a shorted capacitor of wurtzite Ga0.67Sc0.33N (0001) between C-ended TiC(111) electrodes, 8 cation planes thick, ordered alloy with zigzag chains of the rarer cation, rock-salt TiC strained to fit the film, single domain, planes counted from the interface that the polarization points away from
functional: r2SCAN+rVV10
remark: not checked against measurements; the electrode is strained by up to 6.3%; an electrode reconstructed; an interface reacted
out-of-plane polar shift between the cation and anion sublattices at cation layer 1: 0.99 Å
out-of-plane polar shift between the cation and anion sublattices at cation layer 2: 0.59 Å
out-of-plane polar shift between the cation and anion sublattices at cation layer 3: 0.60 Å
out-of-plane polar shift between the cation and anion sublattices at cation layer 4: 0.58 Å
out-of-plane polar shift between the cation and anion sublattices at cation layer 5: 0.58 Å
out-of-plane polar shift between the cation and anion sublattices at cation layer 6: 0.59 Å

shorted capacitor of tetragonal (P4mm) BaTiO3 (001) on SrO-ended SrRuO3(001) and under TiN(001), 17 cation planes thick, ending in TiO2, cubic perovskite SrRuO3 and rock-salt TiN strained to fit the film, abrupt single-domain model, polarized away from the top interface, reached by spontaneous reversal from the opposite polarity, planes counted from the interface that the polarization points away from
functional: r2SCAN+rVV10
remark: not checked against measurements; the top electrode is strained by up to 6.1%
out-of-plane polar shift between the cation and anion sublattices at cation layer 1: 0.15 Å
out-of-plane polar shift between the cation and anion sublattices at cation layer 2: 0.13 Å
out-of-plane polar shift between the cation and anion sublattices at cation layer 3: 0.15 Å
out-of-plane polar shift between the cation and anion sublattices at cation layer 4: 0.14 Å
out-of-plane polar shift between the cation and anion sublattices at cation layer 5: 0.15 Å
out-of-plane polar shift between the cation and anion sublattices at cation layer 6: 0.13 Å

a shorted capacitor of wurtzite Al0.67Sc0.33N (0001) between Ti-ended TiN(111) electrodes, 8 cation planes thick, ordered alloy with zigzag chains of the rarer cation, rock-salt TiN strained to fit the film, abrupt single-domain model, with 1 N removed and 1 O added for each outermost cation at its top interface, polarized toward the top interface, planes counted from the interface that the polarization points away from
functional: r2SCAN+rVV10
remark: not checked against measurements; the electrode is strained by up to 5.6%
out-of-plane polar shift between the cation and anion sublattices at cation layer 1: 0.59 Å
out-of-plane polar shift between the cation and anion sublattices at cation layer 2: 0.48 Å
out-of-plane polar shift between the cation and anion sublattices at cation layer 3: 0.48 Å
out-of-plane polar shift between the cation and anion sublattices at cation layer 4: 0.49 Å
out-of-plane polar shift between the cation and anion sublattices at cation layer 5: 0.49 Å
out-of-plane polar shift between the cation and anion sublattices at cation layer 6: 0.48 Å

ferroelectric orthorhombic (Pca2_1) Hf0.5Zr0.5O2(001) sandwiched between RuAl(110) electrodes under short-circuit conditions, 8 cation planes thick, ordered alloy, CsCl-type RuAl strained to fit the film, abrupt single-domain model, polarization counted from cubic fluorite, with 1/2 O added for each outermost cation at its top interface, polarized away from the top interface, planes counted from the interface that the polarization points away from
functional: r2SCAN+rVV10
remark: not checked against measurements
out-of-plane polar shift between the cation and anion sublattices at cation layer 1: 0.30 Å
out-of-plane polar shift between the cation and anion sublattices at cation layer 2: 0.27 Å
out-of-plane polar shift between the cation and anion sublattices at cation layer 3: 0.29 Å
out-of-plane polar shift between the cation and anion sublattices at cation layer 4: 0.29 Å
out-of-plane polar shift between the cation and anion sublattices at cation layer 5: 0.29 Å
out-of-plane polar shift between the cation and anion sublattices at cation layer 6: 0.29 Å

ferroelectric Pca2_1 Hf0.5Zr0.5O2(111) film sandwiched between Ru(0001) electrodes under short-circuit conditions, 6 cation planes thick, ordered alloy, hcp Ru strained to fit the film, abrupt single-domain model, polarization counted from cubic fluorite, with Ge in place of all the outermost cations at its top interface, polarized toward the top interface, planes counted from the interface that the polarization points away from
functional: r2SCAN+rVV10
remark: not checked against measurements; the film became distorted at an interface
out-of-plane polar shift between the cation and anion sublattices at cation layer 1: 0.17 Å
out-of-plane polar shift between the cation and anion sublattices at cation layer 2: 0.19 Å
out-of-plane polar shift between the cation and anion sublattices at cation layer 3: 0.19 Å
out-of-plane polar shift between the cation and anion sublattices at cation layer 4: 0.19 Å
out-of-plane polar shift between the cation and anion sublattices at cation layer 5: 0.19 Å
out-of-plane polar shift between the cation and anion sublattices at cation layer 6: 0.12 Å

PbZr0.5Ti0.5O3(001) thin-film capacitor (polar tetragonal P4mm phase) with Rh-terminated RhAl(001) electrodes at zero bias (short circuit), 16 cation planes thick, ending in (Zr,Ti)O2 below and PbO above, ordered alloy, CsCl-type RhAl strained to fit the film, abrupt single-domain model, polarized toward the top interface, planes counted from the interface that the polarization points away from
functional: r2SCAN+rVV10
remark: not checked against measurements; the electrode is strained by up to 5.2%
out-of-plane polar shift between the cation and anion sublattices at cation layer 1: 0.34 Å
out-of-plane polar shift between the cation and anion sublattices at cation layer 2: 0.43 Å
out-of-plane polar shift between the cation and anion sublattices at cation layer 3: 0.35 Å
out-of-plane polar shift between the cation and anion sublattices at cation layer 4: 0.46 Å
out-of-plane polar shift between the cation and anion sublattices at cation layer 5: 0.35 Å
out-of-plane polar shift between the cation and anion sublattices at cation layer 6: 0.46 Å

Ir(111)/Pca2_1-Hf0.5Zr0.5O2(111)/Ir(111) junction in short circuit, 6 cation planes thick, ordered alloy, fcc Ir strained to fit the film, abrupt single-domain model, polarization counted from cubic fluorite, with 1/2 N added for each outermost cation at its top interface, polarized away from the top interface, planes counted from the interface that the polarization points away from
functional: r2SCAN+rVV10
remark: not checked against measurements
out-of-plane polar shift between the cation and anion sublattices at cation layer 1: 0.14 Å
out-of-plane polar shift between the cation and anion sublattices at cation layer 2: 0.14 Å
out-of-plane polar shift between the cation and anion sublattices at cation layer 3: 0.14 Å
out-of-plane polar shift between the cation and anion sublattices at cation layer 4: 0.15 Å
out-of-plane polar shift between the cation and anion sublattices at cation layer 5: 0.14 Å
out-of-plane polar shift between the cation and anion sublattices at cation layer 6: 0.20 Å

short-circuited ZrB2(0001)/Al0.75Y0.25N(0001)/ZrB2(0001) capacitor with a wurtzite film and Zr-terminated electrodes, thickness 8 cation planes, zigzag-chain ordered alloy (minority cation), AlB2-type ZrB2 electrodes strained to the film's lattice, abrupt monodomain model, planes counted from the electrode P points away from
functional: r2SCAN+rVV10
remark: not checked against measurements; the electrode is strained by up to 5.6%
out-of-plane polar shift between the cation and anion sublattices at cation layer 1: 0.71 Å
out-of-plane polar shift between the cation and anion sublattices at cation layer 2: 0.63 Å
out-of-plane polar shift between the cation and anion sublattices at cation layer 3: 0.61 Å
out-of-plane polar shift between the cation and anion sublattices at cation layer 4: 0.61 Å
out-of-plane polar shift between the cation and anion sublattices at cation layer 5: 0.61 Å
out-of-plane polar shift between the cation and anion sublattices at cation layer 6: 0.63 Å

zero-bias junction of w-Ga0.67Sc0.33N(0001) with Al-terminated RuAl(001) on both sides, thickness 8 cation planes, zigzag-chain ordered alloy (minority cation), CsCl-type RuAl electrodes strained to the film's lattice, abrupt monodomain model, planes counted from the electrode P points away from
functional: r2SCAN+rVV10
remark: not checked against measurements
out-of-plane polar shift between the cation and anion sublattices at cation layer 1: 0.61 Å
out-of-plane polar shift between the cation and anion sublattices at cation layer 2: 0.58 Å
out-of-plane polar shift between the cation and anion sublattices at cation layer 3: 0.58 Å
out-of-plane polar shift between the cation and anion sublattices at cation layer 4: 0.58 Å
out-of-plane polar shift between the cation and anion sublattices at cation layer 5: 0.58 Å
out-of-plane polar shift between the cation and anion sublattices at cation layer 6: 0.58 Å

shorted capacitor of wurtzite Al0.67Sc0.33N (0001) on Al(111) and under Ru(0001), 8 cation planes thick, ordered alloy with zigzag chains of the rarer cation, fcc Al and hcp Ru strained to fit the film, abrupt single-domain model, polarized away from the top interface, planes counted from the interface that the polarization points away from
functional: r2SCAN+rVV10
remark: not checked against measurements
out-of-plane polar shift between the cation and anion sublattices at cation layer 1: 0.49 Å
out-of-plane polar shift between the cation and anion sublattices at cation layer 2: 0.49 Å
out-of-plane polar shift between the cation and anion sublattices at cation layer 3: 0.49 Å
out-of-plane polar shift between the cation and anion sublattices at cation layer 4: 0.50 Å
out-of-plane polar shift between the cation and anion sublattices at cation layer 5: 0.50 Å
out-of-plane polar shift between the cation and anion sublattices at cation layer 6: 0.49 Å

shorted BaTiO3-based FeCAP (P4mm phase, (001) orientation) with Pt(001) electrodes, N = 25 cation planes, BaO-terminated, fcc Pt with the film's in-plane lattice constant, sharp-interface single-domain model, plane 1 at the interface the polarization vector points away from
functional: r2SCAN+rVV10
remark: not checked against measurements
out-of-plane polar shift between the cation and anion sublattices at cation layer 1: 0.34 Å
out-of-plane polar shift between the cation and anion sublattices at cation layer 2: 0.12 Å
out-of-plane polar shift between the cation and anion sublattices at cation layer 3: 0.16 Å
out-of-plane polar shift between the cation and anion sublattices at cation layer 4: 0.15 Å
out-of-plane polar shift between the cation and anion sublattices at cation layer 5: 0.15 Å
out-of-plane polar shift between the cation and anion sublattices at cation layer 6: 0.16 Å

wurtzite-phase ZnO(0001) layer between two molybdenum (110) contacts held at the same potential, 8 cation planes thick, bcc Mo strained to fit the film, single domain, planes counted from the interface that the polarization points away from
functional: r2SCAN+rVV10
remark: not checked against measurements; an interface reacted
out-of-plane polar shift between the cation and anion sublattices at cation layer 1: 0.97 Å
out-of-plane polar shift between the cation and anion sublattices at cation layer 2: 0.65 Å
out-of-plane polar shift between the cation and anion sublattices at cation layer 3: 0.64 Å
out-of-plane polar shift between the cation and anion sublattices at cation layer 4: 0.63 Å
out-of-plane polar shift between the cation and anion sublattices at cation layer 5: 0.63 Å
out-of-plane polar shift between the cation and anion sublattices at cation layer 6: 0.62 Å